{"formula": "ZrLiCsF6", "sg": "P312", "case": "neutral interstitial Li (Li_i), cell size N_atoms = 27", "xc": "r2SCAN", "cell spin magnetic moment [μB]": 1}
{"formula": "L21 AlCu2Mn", "case": "Si incorporated on the Al sublattice (SiAl), doped with 12.5% silicon", "xc": "PBEsol", "density of states N(E) averaged over approximately E_F ± 0.4 eV [states/eV per atom]": 0.372, "spin polarization near E_F [%]": -14.36, "cell spin magnetic moment [μB]": 27.72, "largest local magnetic moment (spin contribution) [μB]": 3.373}
{"formula": "Ni4Pd3Co2", "sg": "C2/m", "case": "(0 0 1) surface, d_slab = 11.0 Å", "xc": "HSE12", "total magnetic moment per atom [μB per atom]": 1.01}
{"formula": "RuV15", "sg": "Pm-3m", "case": "neutral vacancy on the vanadium sublattice (v_V) (site 2 of 4), cell size N_atoms = 32", "xc": "r2SCAN", "density of states N(E) averaged over approximately E_F ± 0.4 eV [states/eV per atom]": 1.341}
{"formula": "Ir2LaB2C", "sg": "I4/mmm", "case": "(1 0 0) surface, d_slab = 7.7 Å", "xc": "r2SCAN", "specific surface energy [J m⁻²]": 2.10}
{"formula": "scandium orthoniobate", "sg": "Cmcm", "xc": "r2SCAN", "cell volume per atom [Å³/atom]": 14.2}
{"formula": "Al3Co", "sg": "P42/mnm", "case": "(1 0 0) surface, d_slab = 6.2 Å", "xc": "OFR2", "remark": "doubtful: it includes the strain energy of another functional's geometry", "specific surface energy [J m⁻²]": 2.00}
{"formula": "Al2CdTe4", "sg": "P-42m", "case": "Ge incorporated on the Al sublattice (GeAl), substitution level 1/8", "xc": "r2SCAN", "remark": "doubtful: the moment doesn't fit the electron count, so bands are partly filled on this k-mesh", "cell spin magnetic moment [μB]": 0.500, "largest local magnetic moment (spin contribution) [μB]": 0.057}
{"formula": "CuMgP", "sg": "P63/mmc", "case": "Ga incorporated on the Mg sublattice (GaMg), doped with 25% gallium", "xc": "r²SCAN+D3(BJ)", "density of states N(E) averaged over approximately E_F ± 0.4 eV [states/eV per atom]": 0.160}
{"formula": "In3AlAs2Sb2", "sg": "P1", "case": "neutral As vacancy (next to 2 Al and 2 In), 32-atom cell, from the pure elements", "xc": "TM", "remark": "doubtful: it includes the strain energy of another functional's geometry", "formation enthalpy [eV]": 2.75}
{"formula": "BiY3O6", "sg": "R-3", "case": "Ge incorporated on the Bi sublattice (GeBi) (site 2 of 2), substitution level 1/4", "xc": "AK13", "cell spin magnetic moment [μB]": 1, "largest local magnetic moment (spin contribution) [μB]": 0.396}
{"formula": "FeNi4", "sg": "I4/m", "xc": "r2SCAN", "a [Å]": 5.536, "c-axis length [Å]": 3.518, "density ρ [g/cm3]": 8.952, "mean nearest-neighbour (NN) spacing [Å]": 2.466, "average bond length from Fe to its 12 closest atoms [Å]": 2.481, "experiment": "Fe0.2Ni0.8 (alloy, fcc, Fm-3m): density 8.65 g/cm³ (298 K)"}
{"formula": "ordered Ta0.5Nb0.5C", "sg": "P31m", "case": "neutral vacancy on the Nb sublattice (VNb) (3-fold site), relative to the pure elements, supercell of 36 atoms", "xc": "HSE06", "remark": "doubtful: it includes the strain energy of another functional's geometry", "formation enthalpy [eV]": 2.67}
{"formula": "Al2Ga3P2Sb3", "sg": "Cm", "xc": "r2SCAN", "a [Å]": 13.77, "unit-cell edge length b [Å]": 4.148, "c-axis length [Å]": 10.14}
{"formula": "GaAl2PSb2", "sg": "Imm2", "case": "(100) surface, 4.2 Å film", "xc": "PET-OMAD-S+D3(BJ) (machine-learned potential)", "specific surface energy [J m⁻²]": 0.79}
{"formula": "Sr2N2I", "sg": "P-1", "case": "La incorporated on the Sr sublattice (LaSr), substitution level 1/12", "xc": "r2SCAN", "a [Å]": 4.248, "unit-cell edge length b [Å]": 6.968, "c-axis length [Å]": 8.225, "average distance from the impurity site to the 5 nearest atoms [Å]": 2.561, "relative variation of the volume per atom [%]": -0.573}
{"formula": "stannite HgCu2SiTe4", "case": "Mo incorporated on the Si sublattice (MoSi), substitution level 1/5", "xc": "r²SCAN+D3(BJ)-ATM", "cell spin magnetic moment [μB]": 2, "largest local magnetic moment (spin contribution) [μB]": 1.563}
{"formula": "Pd7Sc3", "sg": "P-1", "case": "Cd incorporated on the Pd sublattice (CdPd) (site 4 of 4), substitution level 1/21", "xc": "PBEsol", "density of states N(E) averaged over approximately E_F ± 0.4 eV [states/eV per atom]": 0.312}
{"formula": "PdTi5Sb2", "sg": "C2/c", "case": "Nb incorporated on the Ti sublattice (NbTi) (6-fold site), substitution level 1/20", "xc": "PBEsol", "density of states N(E) averaged over approximately E_F ± 0.4 eV [states/eV per atom]": 1.159}
{"formula": "CoCuLaP2", "sg": "I-4m2", "case": "(1 0 0) surface, d_slab = 3.9 Å", "xc": "rMS-RPBEl", "remark": "doubtful: it includes the strain energy of another functional's geometry", "specific surface energy [J m⁻²]": 1.00}
{"formula": "MnIn2HfO6", "sg": "R3", "case": "neutral Hf-on-Mn antisite, 40-atom cell, from the pure elements", "xc": "PBEsol", "formation enthalpy [eV]": -3.53}
{"formula": "BiSn5Mg6", "sg": "C2/m", "case": "neutral vacancy on the Mg sublattice (VMg) (next to 2 Bi, 4 Mg and 6 Sn), relative to the pure elements, supercell of 24 atoms", "xc": "HSE06", "remark": "doubtful: it includes the strain energy of another functional's geometry", "formation enthalpy [eV]": 0.36}
{"formula": "Ni2Pt6Nb", "sg": "C2/m", "case": "(1 0 0) surface, d_slab = 11.0 Å", "xc": "r2SCAN", "vacuum work function [eV]": 5.11}
{"formula": "NiMnN2", "sg": "I-42d", "xc": "r2SCAN", "a [Å]": 4.273, "c-axis length [Å]": 8.444}
{"formula": "SrCuZnGe2", "sg": "P4/nmm", "case": "(100) surface, 8.6 Å film", "xc": "PBEsol", "vacuum work function [eV]": 3.86}
{"formula": "AgY4", "sg": "I4/m", "case": "Pb incorporated on the Ag sublattice (PbAg), substitution level 1/5", "xc": "rev-vdW-DF2", "density of states N(E) averaged over approximately E_F ± 0.4 eV [states/eV per atom]": 1.376}
{"formula": "TcMnHg2F12", "sg": "C2/m", "xc": "BEEF-vdW", "density of states N(E) averaged over approximately E_F ± 0.4 eV [states/eV per atom]": 0.531, "spin polarization near E_F [%]": -1.70, "largest local magnetic moment (spin contribution) [μB]": 2.734}
{"formula": "Au4Pd2Ba", "sg": "I4/mmm", "case": "neutral antisite Au on the Ba sublattice (AuBa), cell size N_atoms = 28", "xc": "PBEsol+DMFT", "largest persistent d-electron local moment in the paramagnet [μB]": 0.021, "largest instantaneous d-electron local moment [μB]": 0.614}
{"formula": "ordered FeGe0.5Si0.5", "sg": "P4/mmm", "case": "(1 1 0) surface, d_slab = 3.9 Å", "xc": "PBEsol+DMFT", "largest persistent d-electron local moment in the paramagnet [μB]": 1.149, "largest instantaneous d-electron local moment [μB]": 1.981, "QP mass enhancement": 2.940}
{"formula": "Y5La3S8", "sg": "R-3m", "xc": "HSE06", "density of states N(E) averaged over approximately E_F ± 0.4 eV [states/eV per atom]": 0.418}
{"formula": "Sn2VSe6", "sg": "R-3", "xc": "r²SCAN+rVV10", "remark": "doubtful: it includes the strain energy of another functional's geometry", "ΔH_f [eV per atom]": -0.50}
{"formula": "Ga7Te10", "sg": "R32", "case": "Fe incorporated on the Te sublattice (FeTe) (site 1 of 5), substitution level 1/20", "xc": "TASK", "cell spin magnetic moment [μB]": 2, "largest local magnetic moment (spin contribution) [μB]": 2.752}